Simulation summary

When the (100) surface of TiAgAl2 in I-4m2 (3.9 Å film) is calculated with PBEsol, the workfunction is 4.0 eV.
When a TiIr2(0 1 0) slab in Cmmm, No. 65 (11.8 Å thick layer) is calculated with PBEsol, the workfunction is 5.0 eV.
We ran PBEsol on a (010) film of La3In2 (about 7 Å thick, with Al for the outermost In) and found that its workfunction is 3.9 eV.
We ran HISS on a Mo4Rh5Zn(1 0 1) slab in P4/mmm, No. 123 (10.8 Å thick layer) and found that its workfunction is 4.1 eV.
When the (110) surface of YAlSi in I41md (4.3 Å film) is calculated with r2SCAN, the workfunction is 3.8 eV.
We ran PBEsol on an Ir7Rh2(11-20) slab in P-31m, No. 162 (9.4 Å thick layer) and found that its workfunction is 5.3 eV.
When a (001)-cut slab of TiTaSn (~7 Å thick, outermost Sn replaced by Sb) is calculated with vdW-DF2, the workfunction is 4.1 eV.
We ran SG4 on a Ba2AgCu(11-20) slab in R3m, No. 160 (4.6 Å thick layer) and found that its workfunction is 2.5 eV.